Computed values

| formula | symmetry | case | method | remark | result |
|---|---|---|---|---|---|
| BaRh3Sn2 | P6/mmm | - | r2SCAN | - | V/N 21.1 Å^3/atom |
| Zr4VB3N2 | R-3m, no. 166 | cell parameters taken from Zr4VC3N2 | PBEsol | - | ⟨dNN⟩ 2.229 Å; mean B-site bond distance (CN = 6) 2.268 Å |
| MnNbSe3 | P21/m, no. 11 | cell parameters taken from MnVSe3 | r2SCAN+rVV10 | - | mean density of states in a window of roughly ±0.2 eV centred on EF 0.478 states/eV per atom; maximum spin magnetic moment on a single atom 3.889 μ_B |
| FeCoPtPd | Pmmm, no. 47 | - | MACE-MPA-0 (machine-learned potential) | - | heat of formation -0.10 eV per atom |
| VMo3S7Se | Cm, no. 8 | under uniaxial strain of -1% in the [001] direction | r2SCAN+D3(BJ) | - | mean density of states in a window of roughly ±0.4 eV centred on EF 0.288 states/eV per atom; strain energy 1.152 meV per atom; uniaxial stress (tension positive) -2.061 GPa |
| InSc2Al4N7 | R3m | - | r2SCAN | - | a-axis lattice constant 3.243 Å; c lattice constant 56.60 Å; ρ 3.970 g/cm^3; ⟨dNN⟩ 1.941 Å; shortest Sc–neighbor distance in the first coordination shell 2.045 Å; first-shell Sc bond distance (max.) 2.137 Å |
| GeSnO4 | C2, no. 5 | under 7.5 GPa | r2SCAN | - | a-axis lattice constant 5.293 Å; b 9.489 Å; c lattice constant 6.376 Å; ρ 5.333 g/cm^3; ⟨dNN⟩ 1.791 Å; shortest O–neighbor distance in the first coordination shell 1.708 Å |
| YGeNO2 | Imma | - | PBEsol | - | V/N 10.7 Å^3/atom |
| Nb5Ir7 | Pmm2, no. 25 | (001) in-plane biaxial strain of +3.6% | PET-OMat-S (machine-learned potential) | - | V/N 16.6 Å^3/atom |
| MnAu5 | Cmmm, no. 65 | - | HISS | - | calculated energy band gap 0.00 eV |
| IrCo4 | I4/m, no. 87 | - | r2SCAN+SOC | - | magnetic moment per atom 1.64 Bohr magnetons per atom |
| Fe3Ni | P63/mmc, no. 194 | under 8 GPa | PBEsol | doubtful | mean density of states in a window of roughly ±0.2 eV centred on EF 1.715 states/eV per atom |
| C46H26Br6N8O12 | P-1, no. 2 | under 3 GPa | mTASK | - | calculated smallest direct gap 1.833 eV |
| Ir2Rh4Al3Ga3 | Pmmm, no. 47 | +2.4% [100] uniaxial strain, lateral dimensions fixed | r2SCAN | - | strain energy 7.057 meV per atom; uniaxial stress (tension positive) 6.412 GPa |
| Hf3Ti3CoSeS | P-6 | -1.6% biaxial strain in the (0001) plane | r2SCAN+SOC | - | mean density of states in a window of roughly ±0.2 eV centred on EF 0.597 states/eV per atom; mean in-plane stress (negative in compression) -4.166 GPa |
| CrFeIr2 | P2/m | - | r2SCAN | doubtful: it includes the strain energy of another functional's geometry | heat of formation -0.06 eV per atom |
| AgTlMnTe2 | F222, no. 22 | - | PBEsol | - | magnetic moment per atom 0.00 Bohr magnetons per atom |
| NbMoTe4 | R3m, no. 160 | under 1.5 GPa | r2SCAN+rVV10 | - | a-axis lattice constant 3.610 Å; c lattice constant 40.38 Å; ρ 7.647 g/cm^3; ⟨dNN⟩ 2.752 Å; mean Te-site bond distance (CN = 3) 2.752 Å |
| CaIr2Sn7 | I4/mmm, no. 139 | - | PBEsol | - | V/N 23.0 Å^3/atom |
| SrCdF4 | I41/a, no. 88 | cell parameters taken from SrZnF4 | r2SCAN | - | calculated energy band gap 5.00 eV |
| CaFeOSe | P21 | - | r2SCAN | - | heat of formation -1.85 eV per atom |
| LaNi4Co | Cmmm, no. 65 | - | r2SCAN | - | magnetic moment per atom 0.52 Bohr magnetons per atom |
| K2CP2 | C2/m, no. 12 | - | optB88-vdW | - | lowest q = 0 optical phonon frequency ν_opt (minus sign if imaginary) 20.39 cm⁻¹ |
| Sc2SbSe | R-3m, no. 166 | - | r2SCAN | - | mean density of states in a window of roughly ±0.2 eV centred on EF 0.454 states/eV per atom; Fermi-surface average of vF 5.144 10⁵ m/s |